Calculated properties

compound  symmetry  case  method  remark  result
Si2CN4  No. 41  Cr_i  DD-RSH-CAM  a lower state may be missing; this method missed its lab check on levels  ZPL (e⁻ capture at q = +2) 3.90 eV; reorganization energy for electron capture by the q = +2 defect 1.09 eV; mean phonon energy ħω for electron capture at q = +2 95 meV; lower-bound estimate of the Huang–Rhys parameter S for electron trapping in charge state +2 11.5; classical NMP barrier (e⁻ capture, initial charge state +2) 1.80 eV; luminescence band maximum for radiative capture of an electron by the defect with charge +2 2.81 eV
amorphous multicomponent oxide with In, Ga and Zn cations in a mole ratio of 3:2:1  -  O atom (of those within 4 Å) whose 1s level changes most at an O vacancy holding two H (charge 0)  LAK on r2SCAN geometries  such values missed their lab check; a learned potential made the glass; some sites include a lasting rearrangement of the glass  absolute value of C_Q(¹⁷O), averaged over 8 sites 2.84 MHz; ¹⁷O C_Q magnitude (min of 8 sites) 1.01 MHz; max abs(C_Q) of ¹⁷O over 8 sites 4.39 MHz; SD (1σ) of abs(C_Q) for ¹⁷O over 8 sites 1.35 MHz
amorphous indium-zinc oxide (1:3 In:Zn)  -  O atom (bonded to 1 In and 3 Zn; 2.28 Å from the defect) at an O vacancy (charge +2; the missing O was bonded to 4 Zn; nearest metals Zn at 1.5 Å, Zn at 1.9 Å, Zn at 2.8 Å, Zn at 2.9 Å and Zn at 3.0 Å)  DFT (r2SCAN)  not checked against measurements; a learned potential made the glass; includes a lasting rearrangement of the glass; without the cell's charged background, about 0.2 eV higher per unit of positive charge; with the core hole its sign may differ  initial-state O 1s binding energy relative to the average for oxygen in the defect-free film -0.02 eV; initial-state O 1s core-level binding energy shift relative to the same atom in the defect-free structure 0.26 eV
α-cristobalite SiO2(101) slab bearing 4.9 single silanols (≡Si-OH) per square nanometer of surface  -  band of the O-H stretch of weakly hydrogen-bonded OH bonded to Si (the lower in wavenumber of 2 such; 3 modes per cell) at the reacting site before the step O-H* + Si(nPr)(OMe)3 → O-Si(nPr)(OMe)2* + MeOH, computational cell 1.6 nm² in area  DFT (PBEsol)  such values missed their lab check in r2SCAN+rVV10  intensity-weighted mean harmonic frequency 3491 cm-1
bare Co(0001) surface  -  ordered monolayer of the phosphonic acid C10H6F17O3P (R-PO(OH)2 → RPO3* + H2, R = 1H,1H,2H,2H-perfluorodecyl), areal density 3.81 nm⁻², 2-molecule supercell  BEEF-vdW on rev-vdW-DF2 geometries  this kind of calculation missed its lab check; such changes were mostly too negative  ΔΦ 0.99 eV
RuAl  Pm-3m  C-H pair (interstitial C and interstitial H), CsCl type structure, 108-site supercell, 3.10 Å apart, sharing 1 host neighbour, C beside 2 Al and 4 Ru, H beside 2 Ru and 2 Al  RPBE on rescaled r2SCAN geometries  not checked against measurements  binding energy E_b (positive values indicate an attractive interaction) -0.015 eV
layered hexagonal (held flat) AlN with Zn on 25% of the cation sites and Mo on 8.33% of the cation sites  -  stress-free, one quasi-random Al32Zn12Mo4N48 cell  HSE06 on r2SCAN+rVV10 geometries  this method missed its lab check; a structure wasn't relaxed in its final electronic state; an electronic state is unsure; a structure has almost no gap, so the k-mesh may be too coarse  computed energy band gap (counting any defect levels) 0.39 eV
gas-phase adduct of RuCl4 with H2O2 preceding protonolysis to Ru(OOH)Cl3 and HCl  -  singlet spin state  ωB97X-D3(BJ)  -  r(H–Cl) for the bond made in the reaction 2.27 angstrom; Mayer bond order of the new H–Cl bond made by the reaction 0.07